amorphous SiO2 with one OH group to six Si (modelled as Si36O75H6), reaction Si-O + H2 → Si-H + H-O of one molecule with one Si-O bond, at one 1.61 Å bond picked as typical, with the attacked Si bonded to 4 O, and the leaving O to 2 Si at an angle of 134° to the bond | rev-vdW-DF2 on r2SCAN+rVV10 geometries (remark: not checked against measurements; the glass is a bond-switching model) | ΔE(free molecule + empty glass → pre-reaction complex) -0.15 eV
PSG with a cation fraction P/(P + Si) of 1/9 (model Si₃₂P₄O₇₄), reaction P-O + HF → P-F + H-O of one molecule with one P-O bond, at one 1.58 Å bond picked for a low transition state, with the attacked P bonded to 4 O, and the leaving O to 2 P at an angle of 132° to the bond | r2SCAN on r2SCAN+rVV10 geometries (remark: not checked against measurements; the glass is a bond-switching model; other bonds change too; the molecule is no longer intact at the start) | ΔE(free molecule + empty glass → pre-reaction complex) -0.25 eV
amorphous Si₃₆N₂₂C₂₈H₅₄ (SiCN:H, [H] = 39 at.%), reaction Si-N + H2O → Si-OH + H-N of one molecule with one Si-N bond, at one 1.79 Å bond picked for a low product, with the attacked Si bonded to 4 N, and the leaving N to 3 Si at angles of 112° and 127° to the bond | r2SCAN+rVV10 (remark: not checked against measurements; the glass is a bond-switching model) | ΔE(free molecule + empty glass → pre-reaction complex) 1.10 eV
amorphous SiOCN network in which 11% of the atoms are hydrogen (simulation cell Si₄₀O₄₀N₁₈C₁₀H₁₄), reaction Si-C + H2 → Si-H + H-C of one molecule with one Si-C bond, at one 1.83 Å bond picked as typical, with the attacked Si bonded to 1 O, 1 N and 2 C, and the leaving C to 4 Si at angles of 105°, 107° and 117° to the bond | rev-vdW-DF2 on r2SCAN+rVV10 geometries (remark: not checked against measurements; the glass is a bond-switching model) | ΔE(free molecule + empty glass → pre-reaction complex) -0.16 eV
a-SiC:H (42 at.% H, Si₄₀C₄₄H₆₀), reaction Si-H + NH3 → Si-NH2 + H2 of one molecule with one Si-H bond, at one 1.5 Å bond picked for a low product, with the attacked Si bonded to 1 H and 3 C, and the leaving H to 1 Si | rev-vdW-DF2 on r2SCAN+rVV10 geometries (remark: not checked against measurements; the glass is a bond-switching model; other bonds change too) | ΔE(free molecule + empty glass → pre-reaction complex) 0.67 eV
a-Si:H supercell of composition H₁₂Si₁₀₈ (hydrogen atomic fraction 10%), reaction Si-H + H2 → Si-H + H2 of one molecule with one Si-H bond, at one 1.5 Å bond picked as typical, with the attacked Si bonded to H at 1.50, Si at 2.38, Si at 2.39 and Si at 2.41 Å, and the leaving H to 1 Si | r2SCAN on r2SCAN+rVV10 geometries (remark: not checked against measurements; a learned potential made the glass; some cells of the glass have a lower form) | ΔE(free molecule + empty glass → pre-reaction complex) 0.23 eV
borophosphosilicate glass with three B and two P to 14 Si (modelled as Si28B6P4O75), reaction P-O + H2O → P-OH + H-O of one molecule with one P-O bond, at one 1.56 Å bond picked as typical, with the attacked P bonded to 4 O, and the leaving O to 1 P and 1 Si at an angle of 147° to the bond | r2SCAN+rVV10 (remark: not checked against measurements; the glass is a bond-switching model; other bonds change too) | ΔE(free molecule + empty glass → pre-reaction complex) -0.71 eV
OSG (SiCOH) with two methyl groups per three Si atoms (modeled as Si₂₇C₁₈O₄₅H₅₄), reaction Si-O + NH3 → Si-NH2 + H-O of one molecule with one Si-O bond, at one 1.63 Å bond picked for a low transition state, with the attacked Si bonded to 4 O, and the leaving O to 2 Si at an angle of 126° to the bond | PBE0-D3(BJ) on r2SCAN+rVV10 geometries (remark: not checked against measurements; the glass is a bond-switching model) | ΔE(free molecule + empty glass → pre-reaction complex) -0.38 eV
amorphous SiO2 of ordinary density, built by bond switching, reaction Si-O + NH3 → Si-NH2 + H-O of one molecule with one Si-O bond, at one 1.63 Å bond picked for a low transition state, with the attacked Si bonded to 4 O, and the leaving O to 2 Si at an angle of 133° to the bond | PBE0-D3(BJ) on r2SCAN+rVV10 geometries (remark: not checked against measurements; the glass is a bond-switching model; other bonds change too) | ΔE(free molecule + empty glass → pre-reaction complex) -0.55 eV
amorphous SiBCN network in which 8% of the atoms are hydrogen (simulation cell Si₂₈B₂₄N₅₄C₈H₁₀), reaction B-N + HF → B-F + H-N of one molecule with one B-N bond, at one 1.46 Å bond picked as typical, with the attacked B bonded to 3 N, and the leaving N to 1 B and 2 Si at angles of 81° and 83° to the bond | r2SCAN on r2SCAN+rVV10 geometries (remark: not checked against measurements; the glass is a bond-switching model; this glass's gap and easiest reactions may be those of defects) | ΔE(free molecule + empty glass → pre-reaction complex) 0.95 eV
amorphous SiN:H network in which H makes up 20% of the atoms (Si₄₄N₆₂H₂₆ cell), reaction Si-N + HF → Si-F + H-N of one molecule with one Si-N bond, at one 1.78 Å bond picked for a low transition state, with the attacked Si bonded to 4 N, and the leaving N to 1 H and 2 Si at angles of 112° and 133° to the bond | rev-vdW-DF2 on r2SCAN+rVV10 geometries (remark: not checked against measurements; the glass is a bond-switching model) | ΔE(free molecule + empty glass → pre-reaction complex) -0.52 eV